{"compound": "Y2PdGa", "space_group": "Fm-3m", "system": "(110) surface, 9.9 Å film", "method": "r²SCAN", "average nearest-neighbour interatomic distance [Å]": 2.854, "extent of the slab's atomic coordinates along the surface normal [Å]": 7.714, "minimum nearest-neighbour distance [Å]": 2.799}
{"compound": "NbI5", "space_group": "P2_1/c", "method": "r²SCAN+D3(BJ)", "formation enthalpy [eV/atom]": -0.8, "observed": "NbI5 (phase not stated): formation enthalpy = -64.7 kcal/mol (298 K)"}
{"compound": "WRu3", "space_group": "I4/mmm", "system": "(100) surface, 3.8 Å film", "method": "HSE", "remark": "doubtful: it includes the strain energy of another functional's geometry", "specific surface energy [J m-2]": 3.2}
{"compound": "In3Se2S2", "space_group": "C2/m", "system": "(110) surface, 11.1 Å film", "method": "PBEsol+D3(BJ)", "electron work function [eV]": 5.2}
{"compound": "URhAl", "space_group": "P-62m", "system": "Ru substituting for Rh (next to 6 Al and 3 U), 11.1% Ru", "method": "GGA-PBEsol", "unit-cell edge length a [Å]": 6.684, "c [Å]": 4.157, "mean distance between the dopant and its 9 nearest neighbours [Å]": 2.682, "change in average atomic volume [%]": -0.210}
{"compound": "(10-10)-oriented YZr2N3 surface", "space_group": "P-3m1", "system": "14.2-Å-thick slab", "method": "r²SCAN", "mean density of states in a window of roughly ±0.2 eV centred on EF [states/eV per atom]": 0.339}
{"compound": "Hf3Zr3GaSb2", "space_group": "P-62m", "method": "GGA-PBEsol", "average volume per atom [Å3/atom]": 21}
{"compound": "PdGaO2", "space_group": "P6_3/mmc", "system": "substitutional Si impurity at the Ga site (Si_Ga), x_Si = 25%", "method": "SCAN", "mean density of states in a window of roughly ±0.4 eV centred on EF [states/eV per atom]": 0.251}